ordered Ga0.25Sc0.75N [Pmmm] was studied in PET-OMat-S (machine-learned potential), where its lowest ω_opt(Γ) (< 0 if imaginary) equals 60.37 1/cm.

AgAlTe2 [I-42d] (+1.6% biaxial strain in the (001) plane, other dimensions held) was studied in PET-OMat-S (machine-learned potential), where its strain energy per atom equals 4.500 meV atom⁻¹ and its mean in-plane stress (negative in compression) equals 1.350 GPa.

Within SevenNet-l3i5 (machine-learned potential), VGeO4 [Cmmm] is found to have a polycrystalline shear modulus in the Voigt-Reuss-Hill approximation of 109.6 GPa and a modulus of elasticity (Hill average) of 285.1 GPa.

Within PET-MAD-S 1.6 (machine-learned potential), AlGaNP [Pmm2] is found to have a θD from elastic constants of 572.2 K.